Simulation summary

Formula, System, Functional, Remark, Result
4H-SiC (P63mc) with Sn on 2.78% of the C sites (1.3×10²¹ cm⁻³), "periodic array of neutral dopants, site beside 4 Si (hexagonal), at the undoped r2SCAN lattice, site symmetry 3m, no spin-orbit coupling", LAK on r²SCAN geometries, "not checked against measurements; another form is close in energy, and other methods may prefer it", host-core-aligned shift of the conduction band minimum (CBM) with doping -0.112 eV; remaining spectral weight at the bottom of the conduction band 91 %; Sn character of the CBM 5.5 %
InGaZnO4 (R3m) with Lu on 25% of the Zn sites (3.1×10²¹ cm⁻³), "crystal with Ga and Zn in separate layers, periodic array of neutral dopants, at the undoped r2SCAN lattice, no spin-orbit coupling", r2SCAN, not checked against measurements, host-core-aligned shift of the conduction band minimum (CBM) with doping -0.026 eV; remaining spectral weight at the bottom of the conduction band 98 %; Lu character of the CBM 3.0 %
3C-SiC (F-43m) containing 1.8×10²¹ cm⁻³ of substitutional Ge_C (3.7% of the C sublattice), "neutral dopants in a periodic supercell, undoped r2SCAN lattice parameters, without SOC", r2SCAN, not checked against measurements, host-core-aligned shift of the conduction band minimum (CBM) with doping -0.026 eV; remaining spectral weight at the bottom of the conduction band 97 %; Ge character of the CBM 3.2 %
GaN (P63mc) with Si on 2.08% of the N sites (9.2×10²⁰ cm⁻³), "periodic array of neutral dopants, at the undoped r2SCAN lattice, no spin-orbit coupling", TASK on r²SCAN geometries, not checked against measurements, host-core-aligned shift of the conduction band minimum (CBM) with doping 0.105 eV; remaining spectral weight at the bottom of the conduction band 94 %; Si character of the CBM 0.7 %; CBM spin splitting (minority − majority) 0.014 eV
"Sb-substituted 4H-SiC (P63mc, dopant concentration 7.6×10²⁰ cm⁻³, 1.56% of C positions)", "periodic neutral impurity centers of 3m symmetry, hexagonal site with a first shell of 4 Si, pristine r2SCAN lattice vectors, non-SOC calculation", r2SCAN, "not checked against measurements; another form is close in energy, and other methods may prefer it", host-core-aligned shift of the conduction band minimum (CBM) with doping -0.093 eV; remaining spectral weight at the bottom of the conduction band 90 %; Sb character of the CBM 2.8 %
3C-SiC (F-43m) containing 1.5×10²¹ cm⁻³ of substitutional B_C (3.12% of the C sublattice), "neutral dopants in a periodic supercell, undoped r2SCAN lattice parameters, without SOC", TASK on r²SCAN geometries, not checked against measurements; its carriers are neither clearly free nor bound, host-core-aligned shift of the conduction band minimum (CBM) with doping 0.072 eV; remaining spectral weight at the bottom of the conduction band 99 %; B character of the CBM 1.0 %; CBM spin splitting (minority − majority) 0.004 eV